compound & space group & system & method & remark & result & experiment \\
\hline
Heusler YCu$_2$In & - & - & LDA+SOC & - & density of states within about 0.2 eV of the Fermi level 0.330 states/eV per atom; mean Fermi velocity 6.769 10⁵ m/s & - \\
VP$_4$ & C2/m, monoclinic & - & HISS & - & density of states within about 0.2 eV of the Fermi level 0.204 states/eV per atom & - \\
ordered Ba$_{0.25}$Sr$_{0.75}$Sn$_{0.25}$Ge$_{0.75}$ & Pmm2, orthorhombic & - & MS-PBEl & - & density of states within about 0.2 eV of the Fermi level 0.311 states/eV per atom & - \\
Ti$_4$Pt & R$\bar{3}$m, rhombohedral & cell parameters taken from V$_4$Pt & r²SCAN & - & density of states within about 0.2 eV of the Fermi level 1.105 states/eV per atom & - \\
CuAl2-type FeGe$_2$ & - & external pressure of 9 GPa & rMGGAC & - & density of states within about 0.2 eV of the Fermi level 0.336 states/eV per atom; spin polarisation near the Fermi level -7.06 %; largest spin moment on one atom 1.786 μB & FeGe2 (I4/mcm) at ambient pressure: ordered moment 1 μB (for Fe, 4.2 K, approximate) \\
Cu$_5$In & P$\bar{6}$2m, hexagonal & - & HSE06 & - & density of states within about 0.2 eV of the Fermi level 0.238 states/eV per atom & - \\
ordered Hf$_{0.5}$Zr$_{0.5}$In$_{0.5}$Al$_{0.5}$ & P4mm, tetragonal & - & HSE06 & - & density of states within about 0.2 eV of the Fermi level 0.538 states/eV per atom; mean Fermi velocity 5.021 10⁵ m/s; shear modulus (Hill average) 63.47 GPa; Young's modulus (Hill average) 159.0 GPa; elastic constant C11 198.1 GPa; elastic constant C12 63.48 GPa & - \\
1T-NbSe$_2$ & - & external pressure of 2 GPa & BEEF-vdW & - & density of states within about 0.2 eV of the Fermi level 0.594 states/eV per atom; mean Fermi velocity 4.681 10⁵ m/s & - \\
C54 TiGe$_2$ & - & -1% [001] uniaxial strain & SCAN & - & density of states within about 0.2 eV of the Fermi level 0.329 states/eV per atom; energy relative to the unstrained cell 1.526 meV/atom; uniaxial stress, positive in tension -2.811 GPa & - \\
Ta$_2$NbSb & P4$_2$/mmc, tetragonal & - & r²SCAN & - & density of states within about 0.2 eV of the Fermi level 0.425 states/eV per atom & - \\
NaLaYAg & P4mm & - & HSE06 & - & density of states within about 0.2 eV of the Fermi level 0.811 states/eV per atom & - \\
Sr$_4$CuAu & P4/mmm, tetragonal & - & GGA-PBEsol & - & density of states within about 0.2 eV of the Fermi level 1.071 states/eV per atom; shear modulus (Hill average) 5.20 GPa; Young's modulus (Hill average) 14.54 GPa; elastic constant C11 32.52 GPa; elastic constant C12 29.17 GPa; elastic constant C13 9.38 GPa & - \\
CoSi$_2$ & I4/mcm, tetragonal & external pressure of 1.5 GPa & r²SCAN & - & density of states within about 0.2 eV of the Fermi level 0.317 states/eV per atom & - \\
Ba$_2$IrPdO$_6$ & Fm$\bar{3}$m, cubic & - & LDA & not the ground state & density of states within about 0.2 eV of the Fermi level 1.256 states/eV per atom & - \\
HfTiSi & Ima2 & - & HSE06 & - & density of states within about 0.2 eV of the Fermi level 0.342 states/eV per atom & - \\
Nb5Mo & P4/mmm & - & r²SCAN & - & density of states within about 0.2 eV of the Fermi level 1.134 states/eV per atom & - \\
L12 TiIr$_3$ & Pm$\bar{3}$m, cubic & - & LDA & - & density of states within about 0.2 eV of the Fermi level 0.650 states/eV per atom; mean Fermi velocity 5.073 10⁵ m/s & - \\
V$_3$Cr & Fm$\bar{3}$m, cubic & - & r2SCAN-L & - & density of states within about 0.2 eV of the Fermi level 1.494 states/eV per atom; mean Fermi velocity 3.762 10⁵ m/s & - \\
VNi$_6$Bi & P4/mmm, tetragonal & under biaxial strain of -3% in the (001) plane & HISS & - & density of states within about 0.2 eV of the Fermi level 0.408 states/eV per atom; energy relative to the unstrained cell 18.66 meV/atom; mean in-plane stress, positive in tension -8.996 GPa & - \\
Sn2BiSbSe5 & R3m & - & BEEF-vdW & - & density of states within about 0.2 eV of the Fermi level 0.099 states/eV per atom & - \\
Sc$_2$SnTe$_4$ & Cmmm, orthorhombic & - & r²SCAN & - & density of states within about 0.2 eV of the Fermi level 0.364 states/eV per atom & - \\
HfTe & P$\bar{6}$m2, hexagonal & - & WC & - & density of states within about 0.2 eV of the Fermi level 0.132 states/eV per atom & - \\
ZrAgCd$_2$ & P4/mmm, tetragonal & cell parameters taken from ZrAgIn$_2$ & WC & - & density of states within about 0.2 eV of the Fermi level 1.049 states/eV per atom; mean Fermi velocity 3.359 10⁵ m/s & - \\
Ti$_3$NbPd$_2$ & P4/mmm, tetragonal & - & GGA-PBEsol & - & density of states within about 0.2 eV of the Fermi level 1.233 states/eV per atom; shear modulus (Hill average) 39.08 GPa; Young's modulus (Hill average) 108.4 GPa; elastic constant C11 190.5 GPa; elastic constant C12 170.0 GPa; elastic constant C13 120.3 GPa & - \\